{"formula": "ZrTiN", "sg": "Cmmm", "xc": "r2SCAN", "average DOS within approximately ±0.4 eV of the Fermi level [states/eV per atom]": 0.507, "maximum zone-centre vibrational frequency of the computational cell [cm^-1]": 577.5, "ΔH_mix relative to Zr2N (Pnnm) and Ti2N (Pnnm) [meV atom⁻¹]": 33.41}
{"formula": "ordered Ba1.5Sr0.5H3Br", "sg": "Cm, monoclinic", "xc": "r2SCAN", "formation energy from the elements [eV per atom]": -1.2}
{"formula": "ordered VS1.25Te0.75", "sg": "P3m1, trigonal", "xc": "BEEF-vdW", "volume per atom [A^3/atom]": 22}
{"formula": "Y2Se2Te", "sg": "P-3m1, trigonal", "xc": "HSE06", "volume per atom [A^3/atom]": 29}
{"formula": "Pb4GeTe5", "sg": "I4/mmm, tetragonal", "xc": "r²SCAN+rVV10", "theoretical energy band gap [eV]": 1.0}
{"formula": "BaAlCu2", "sg": "R3m, rhombohedral", "xc": "SevenNet-l3i5 (machine-learned potential)", "formation energy from the elements [eV per atom]": -0.2}
{"formula": "CaInP", "sg": "P3m1, trigonal", "xc": "PET-OMAD-S (machine-learned potential)", "VRH shear modulus G [GPa]": 22.07, "Young's modulus (Voigt–Reuss–Hill average) [GPa]": 55.74, "elastic tensor component C11 [GPa]": 93.93, "elastic tensor component C12 [GPa]": 24.53, "elastic tensor component C13 [GPa]": 23.56, "elastic tensor component C33 [GPa]": 44.18}
{"formula": "Al3PAsSb", "sg": "P3m1, trigonal", "xc": "PET-OMAD-S (machine-learned potential)", "VRH shear modulus G [GPa]": 31.84, "Young's modulus (Voigt–Reuss–Hill average) [GPa]": 82.00, "elastic tensor component C11 [GPa]": 108.9, "elastic tensor component C12 [GPa]": 43.36, "elastic tensor component C13 [GPa]": 36.68, "elastic tensor component C33 [GPa]": 128.4}
{"formula": "CuInSn", "sg": "P63mc, hexagonal", "case": "same cell size and shape as AuInSn", "xc": "r2SCAN", "room-temperature resistivity [μΩ·cm]": 33}
{"formula": "NbV3Ni8", "sg": "Immm, orthorhombic", "case": "(001) plane strained biaxially by -0.5%", "xc": "HSE06", "volume per atom [A^3/atom]": 12}
{"formula": "ordered GaTa0.5Nb0.5O4", "sg": "Cmmm, orthorhombic", "xc": "SevenNet-l3i5 (machine-learned potential)", "volume per atom [A^3/atom]": 11}
{"formula": "ErScO2", "sg": "R-3m, rhombohedral", "xc": "MS-B86bl", "total magnetic moment per atom [Bohr magnetons per atom]": 0.7}
{"formula": "ordered InAs0.8Sb0.2", "sg": "R3m, rhombohedral", "xc": "WC", "volume per atom [A^3/atom]": 30}
{"formula": "SrAg2Se2", "sg": "I4/mmm, tetragonal", "xc": "B3LYP", "theoretical direct band gap [eV]": 1.682}
{"formula": "Hf2GaBi3", "sg": "P-4m2, tetragonal", "case": "under an applied pressure of 3 GPa", "xc": "rSCAN", "average DOS within approximately ±0.2 eV of the Fermi level [states/eV per atom]": 0.412}
{"formula": "paraelectric BaAl2O4", "case": "under uniaxial strain of +1.5% in the [1-100] direction", "xc": "B3LYP+SOC", "theoretical direct band gap [eV]": 5.981, "energy difference ΔE with respect to the unstrained lattice [meV atom⁻¹]": 1.219, "uniaxial stress (tension positive) [GPa]": 1.699, "observed": "unstrained BaAl2O4 (P63): band gap = 5.8 eV (approximate)"}